Calculated properties

r2SCAN + transition-state theory with r2SCAN vibrations predicts that tetragonal Si2 W1 (space group I4/mmm) (0.2 at.% excess Si) (remark: this method missed its lab check on diffusion in compounds; a lower path may exist; may not be converged with the cell's size) has a local Arrhenius slope −k_B ∂ln D/∂(1/T) at 300 °C for net-transport, non-tracer D of W within the basal plane of 5.45 eV, a log10 D of W (D in cm²/s, net transport, not tracer) at 100 °C, perpendicular to the c axis of -77.0, a log10 D of W (D in cm²/s, net transport, not tracer) at 300 °C, perpendicular to the c axis of -51.3, a log10 D of W (D in cm²/s, net transport, not tracer) at 400 °C, perpendicular to the c axis of -44.2, a D_0 of W for net transport (not tracer), ⟂ c of 0.0005 cm²/s and an activation volume for W diffusion perpendicular to the c axis, net transport rather than tracer of -0.24 atomic volumes.